crystal	symmetry	theory	remark	result
rhombohedral Li7Sr2Pt	No. 160	the learned potential PET-MAD, at its own relaxed structure and not DFT's	-	volume in a learned potential, at its own relaxed structure 24.30 Å³ per atom; formation energy in a learned potential, at its own relaxed structures -0.141 eV per atom; energy above rivals in a learned potential, at its own relaxed structures 79 meV per atom
orthorhombic BiAsO4	No. 63	the Bethe-Salpeter equation (on r²SCAN's bands)	-	binding energy of the lowest singlet exciton by the Bethe-Salpeter equation 0.519 eV; height of the first bright exciton above the lowest singlet 29 meV; total oscillator strength of the first bright exciton 5.52 per nm³; best-polarised oscillator strength of the first bright exciton 16.5 per nm³; height of the lowest singlet exciton above the lowest triplet 248.1 meV
rhombohedral Tl2GeF6	No. 146	r2SCAN	without LO-TO splitting	highest zone-center phonon frequency 606 cm⁻¹
hexagonal CaTiB4	No. 191	PBE	-	volume 10 Å³ per atom
CaPt4Ge12	Im-3	r2SCAN	-	net magnetic moment 0.0 μB per atom
tetragonal Na4UO5	No. 87	r2SCAN	-	density 5.24 g/cm³; energy above competing phases -64 meV/atom; cohesive energy 4.93 eV/atom
tetragonal SrSbTe2	No. 123	r²SCAN+rVV10	-	formation energy -0.9 eV per atom
cubic ZrBi	No. 221	r²SCAN+rVV10, for the best-conducting or the mean polarisation	-	energy of the lowest plasmon for the best-conducting or the mean polarisation 17.01 eV